Computed values

1. BaSn2Ge2 (I4/mmm), (100) surface, 4.9 Å film: HSEsol WF 3.60 eV
2. NbWMo$_2$Te$_8$ (niobium tungsten molybdenum telluride) (P$\bar{6}$m2, #187), I dopant on a Te site (ITe) (site 4 of 4), 1 in 32: r2SCAN meta-GGA (remark: doubtful: the cells may differ in a second way, such as a distortion that only some of them made, so their differences needn't come from the stated change) DOS within ~0.4 eV of E$_F$ 0.311 states/eV per atom
3. CsMg$_3$CdAs$_3$ (cesium magnesium cadmium arsenide) (Pmm2, #25): HSE06 hybrid DFT calculated widest gap in the density of states around E$_F$ 1.706 eV, calculated gap between the highest occupied and lowest unoccupied levels 1.706 eV
4. MgSnF6 (R-3): r2SCAN meta-GGA average volume per atom 13.4 Å^3/atom
5. Pt3Ni (P-6m2), neutral Ni-on-Pt antisite (next to 12 Pt), 36-atom cell: r2SCAN meta-GGA mean radial shift ⟨Δr⟩ of the defect's first neighbours (negative if inward) -0.033 Å, maximum host-atom displacement Δr$_{max}$ 0.040 Å
6. HgF2 (Fm-3m), (110) surface, 21.5 Å film: BEEF-vdW (remark: doubtful: it includes the strain energy of another functional's geometry) E$_{surf}$ 0.40 J/m^2
7. TaCo$_3$ intermetallic (I4/mmm, #139), (100) surface plane, 7.2 Å film: HSE06 hybrid DFT WF 4.18 eV
8. PdPtGe (palladium platinum germanide) (P6$_3$mc, #186), (10$\bar{1}$0) surface plane, 3.5 Å film: DFT (PBEsol) E$_{surf}$ 1.63 J/m^2
9. Pd$_2$AgSn$_2$ intermetallic (P$\bar{3}$m1, #164), Sb dopant on a Sn site (SbSn), 1 in 12: r2SCAN meta-GGA a 4.573 Å, lattice constant c 5.469 Å, average bond length at the dopant site (5 nearest neighbors) 2.734 Å, change in average atomic volume 0.130 %
10. KNaLiNiO$_2$ (I$\bar{4}$m2, #119): HISS magnetic moment per atom 0.17 μ_B/atom
11. Ti$_3$Se$_2$ (titanium selenide) (I4/mmm, #139), Te dopant on a Se site (TeSe), 1 in 10: HSE06+D3(BJ) (remark: doubtful: it includes the strain energy of another functional's geometry) substitution energy 1.22 eV
12. TiWCr2N2 (P4mm), S substituting for N (next to 1 Cr, 1 Ti and 4 W), 1 in 8: r2SCAN meta-GGA a 2.982 Å, lattice constant c 7.344 Å, average bond length at the dopant site (6 nearest neighbors) 2.301 Å, change in average atomic volume 4.679 %